scandium sulfide (Sc3S2) in R-3m by r2SCAN (remark: metallic, and in good metals electrons carry most of the heat) → electron thermal conductivity k_e at 300 K (WF law) 8.3 W m⁻¹ K⁻¹, B/G 1.83, compressional wave velocity 6.73 km s⁻¹, transverse acoustic velocity 3.78 km s⁻¹, average elastic wave velocity v_m 4.21 km s⁻¹, Θ_D 465 K, amorphous limit of the lattice thermal conductivity 1.1 W m⁻¹ K⁻¹
yttrium copper aluminum germanide (Y3CuAl3Ge2) in P-62m by r2SCAN (remark: metallic, and in good metals electrons carry most of the heat) → electron thermal conductivity k_e at 300 K (WF law) 19 W m⁻¹ K⁻¹, B/G 1.58, compressional wave velocity 5.60 km s⁻¹, transverse acoustic velocity 3.28 km s⁻¹, average elastic wave velocity v_m 3.64 km s⁻¹, Θ_D 402 K, amorphous limit of the lattice thermal conductivity 0.93 W m⁻¹ K⁻¹
Ca3Mg2Ag intermetallic in P4/mmm by r2SCAN (remark: metallic, and in good metals electrons carry most of the heat) → electron thermal conductivity k_e at 300 K (WF law) 60 W m⁻¹ K⁻¹, B/G 2.19, compressional wave velocity 4.26 km s⁻¹, transverse acoustic velocity 2.27 km s⁻¹, average elastic wave velocity v_m 2.53 km s⁻¹, Θ_D 245 K, amorphous limit of the lattice thermal conductivity 0.52 W m⁻¹ K⁻¹
La2PdCuGe2 in P-6m2 by r2SCAN (remark: metallic, and in good metals electrons carry most of the heat) → electron thermal conductivity k_e at 300 K (WF law) 15 W m⁻¹ K⁻¹, B/G 2.23, compressional wave velocity 4.38 km s⁻¹, transverse acoustic velocity 2.32 km s⁻¹, average elastic wave velocity v_m 2.59 km s⁻¹, Θ_D 272 K, amorphous limit of the lattice thermal conductivity 0.63 W m⁻¹ K⁻¹